{"compound": "polar orthorhombic HfO2 (space group 29) with cation-site Gd at 6.25% and compensating O vacancies on 1.56% of the O sublattice", "system": "(111) film at +2% biaxial strain, one quasi-random Hf30Gd2O63 cell, uniform polarization reversal with the polar and spacer layers swapping roles", "method": "HSE06 on r²SCAN+rVV10 geometries", "remark": "not checked against measurements; may be too low, as this method's own top may lie elsewhere; another path to the same state is lower", "polarisation switching barrier [meV per formula unit]": 38.4}
{"compound": "wurtzite Zn0.67Mg0.33O with germanium substituted on 4.17% of cation sites and a compensating cation-vacancy concentration of 4.17% of cation sites", "system": "stress-free, one quasi-random Zn28Mg16Ge2O48 cell, uniform polarization reversal through the layered hexagonal structure", "method": "r2SCAN meta-GGA", "remark": "not checked against measurements", "polarisation switching barrier [meV per formula unit]": 32.1, "reaction energy of polarization switching, E_final − E_initial, without dopant rearrangement [meV per formula unit]": -2.8, "spontaneous polarization Ps (half the switched charge along c) [μC cm⁻²]": 79.1}
{"compound": "Y-doped wurtzite Al0.67Sc0.33N with Y on 16.7% of cation sites", "system": "(0001) film at -2% biaxial strain, one quasi-random Al24Sc16Y8N48 cell, uniform polarization reversal through the layered hexagonal structure", "method": "DFT-LDA", "remark": "not checked against measurements", "polarisation switching barrier [meV per formula unit]": 211.8, "reaction energy of polarization switching, E_final − E_initial, without dopant rearrangement [meV per formula unit]": -0.4}
{"compound": "polar orthorhombic (Pca21) Hf0.5Zr0.5O2 with Be on 3.12% of the cation sites and compensating vacancies on 1.56% of the O sites", "system": "(111) film at -2% biaxial strain, one quasi-random Zr16Hf15BeO63 cell, uniform polarization reversal with the polar and spacer layers swapping roles", "method": "DFT-LDA", "remark": "not checked against measurements", "polarisation switching barrier [meV per formula unit]": 39.1, "reaction energy of polarization switching, E_final − E_initial, without dopant rearrangement [meV per formula unit]": 19.0, "spontaneous polarization Ps (half the switched charge along c) [μC cm⁻²]": 54.4}
{"compound": "wurtzite-structure AlN containing 8.33 at.% magnesium and 8.33 at.% hafnium relative to total cations", "system": "(0001) film at 0% biaxial strain, one quasi-random Al40Mg4Hf4N48 cell, uniform polarization reversal through the layered hexagonal structure", "method": "DFT-LDA", "remark": "not checked against measurements", "polarisation switching barrier [meV per formula unit]": 292.7, "reaction energy of polarization switching, E_final − E_initial, without dopant rearrangement [meV per formula unit]": 4.2, "spontaneous polarization Ps (half the switched charge along c) [μC cm⁻²]": 124.8}
{"compound": "wurtzite-structure AlN containing 8.33 at.% calcium and 8.33 at.% titanium relative to total cations", "system": "(0001) film at -1% biaxial strain, one quasi-random Al40Ca4Ti4N48 cell, uniform polarization reversal through the layered hexagonal structure", "method": "HSE06 on r²SCAN+rVV10 geometries", "remark": "not checked against measurements", "polarisation switching barrier [meV per formula unit]": 438.9}
{"compound": "wurtzite AlN with Sr on 8.33% of the cation sites and Si on 8.33% of the cation sites", "system": "stress-free, one quasi-random Al40Sr4Si4N48 cell, uniform polarization reversal through the layered hexagonal structure", "method": "DFT (PBEsol)", "remark": "not checked against measurements", "polarisation switching barrier [meV per formula unit]": 268.4, "reaction energy of polarization switching, E_final − E_initial, without dopant rearrangement [meV per formula unit]": 1.3, "spontaneous polarization Ps (half the switched charge along c) [μC cm⁻²]": 130.5}
{"compound": "In-doped wurtzite GaN with In on 16.7% of cation sites", "system": "(0001) film at +1% biaxial strain, one quasi-random Ga40In8N48 cell, lowest unconstrained path found for polarization reversal in 48 formula units", "method": "DFT-LDA", "remark": "not checked against measurements", "polarisation switching barrier [meV per formula unit]": 113.3}
{"compound": "Lu-doped wurtzite GaN with Lu on 33.3% of cation sites", "system": "(0001) film at +1% biaxial strain, one quasi-random Ga32Lu16N48 cell, lowest unconstrained path found for polarization reversal in 48 formula units", "method": "DFT (PBEsol)", "remark": "not checked against measurements", "polarisation switching barrier [meV per formula unit]": 66.7}
{"compound": "wurtzite-structure Al0.75Sc0.25N containing 4.17 at.% zinc and 4.17 at.% hafnium relative to total cations", "system": "stress-free, one quasi-random Al32Sc12Hf2Zn2N48 cell, uniform polarization reversal through the layered hexagonal structure", "method": "HSE06 on r²SCAN+rVV10 geometries", "remark": "not checked against measurements", "polarisation switching barrier [meV per formula unit]": 96.8}
{"compound": "wurtzite-structure GaN containing 4.17 at.% strontium and 4.17 at.% titanium relative to total cations", "system": "stress-free, one quasi-random Ga44Sr2Ti2N48 cell, uniform polarization reversal through the layered hexagonal structure", "method": "HSE06 on r²SCAN+rVV10 geometries", "remark": "not checked against measurements", "polarisation switching barrier [meV per formula unit]": 444.3}
{"compound": "Hf0.5Zr0.5O2 (polar orthorhombic, No. 29) doped with Y and P on 6.25% and 6.25% of the cation sites respectively", "system": "stress-free, one quasi-random Hf14Zr14Y2P2O64 cell, uniform polarization reversal with oxygen crossing the cation planes, through Pbcm", "method": "HSE06 on r²SCAN+rVV10 geometries", "remark": "not checked against measurements", "polarisation switching barrier [meV per formula unit]": 182.0}
{"compound": "Fe-doped wurtzite AlN with Fe on 16.7% of cation sites", "system": "stress-free, one quasi-random Al40Fe8N48 cell, lowest unconstrained path found for polarization reversal in 48 formula units", "method": "DFT-LDA", "remark": "not checked against measurements; an electronic state is unsure", "polarisation switching barrier [meV per formula unit]": 78.9}
{"compound": "ZrO2 (polar orthorhombic, No. 29) doped with Y and Nb on 6.25% and 6.25% of the cation sites respectively", "system": "(001) film at +2% biaxial strain, one quasi-random Zr28Y2Nb2O64 cell, uniform polarization reversal with the polar and spacer layers swapping roles", "method": "DFT-LDA", "remark": "not checked against measurements", "polarisation switching barrier [meV per formula unit]": 22.7, "reaction energy of polarization switching, E_final − E_initial, without dopant rearrangement [meV per formula unit]": -1.5, "spontaneous polarization Ps (half the switched charge along c) [μC cm⁻²]": 49.6}
{"compound": "polar orthorhombic HfO2 (space group 29) with cation-site Er at 6.25% and compensating O vacancies on 1.56% of the O sublattice", "system": "(001) film at 0% biaxial strain, one quasi-random Hf30Er2O63 cell, lowest unconstrained path found for polarization reversal in 32 formula units", "method": "DFT-LDA", "remark": "not checked against measurements; the path passes a structure below both polar states", "polarisation switching barrier [meV per formula unit]": 33.8}
{"compound": "polar Pca2₁ phase of Hf0.5Zr0.5O2 with 12.5 cat.% Ti", "system": "(111) film at 0% biaxial strain, one quasi-random Hf14Zr14Ti4O64 cell, uniform polarization reversal with oxygen crossing the cation planes, through Pbcm", "method": "HSE06 on r²SCAN+rVV10 geometries", "remark": "not checked against measurements", "polarisation switching barrier [meV per formula unit]": 148.2}